Simulation summary

| Compound | System | Theory | Remark | Shortest bond length Si-Ge [Å] | Longest bond length Si-Ge [Å] | Shortest bond length Si-O (to the adsorbate) [Å] | Longest bond length Si-O (to the adsorbate) [Å] |
|---|---|---|---|---|---|---|---|
| (100)-oriented Si0.5Ge0.5 in the 2×1 dimer reconstruction with one chemisorbed Cl at every dimer atom | surface Si atom (bonded to 2 Ge, and to 2 O of the adsorbate; 1.2 Å below the adsorbate-free surface's top heavy atom) beside intact adsorbed RuO4, coverage 0.82 per nm² | r2SCAN+rVV10 | one random arrangement of the alloy; at best metastable, as a reacted form is lower; a bond of the surface opens | 2.43 | 2.47 | 1.68 | 1.69 |